crystal, space group, system, method, remark, calculated electronic band gap [eV], measured
B3 BeSe, -, "+2.4% biaxial strain parallel to (111), zero out-of-plane strain", CAM-B3LYP, -, 6.5, unstrained BeSe (F-43m): band gap = 4.0 eV
BaO₂, Cmcm, "uniaxial ε_[010] = -3.6%, ε_⊥ = 0", GAM, doubtful: it relaxed to a cell whose proportions differ from the given one's by over 8%, 2.3, -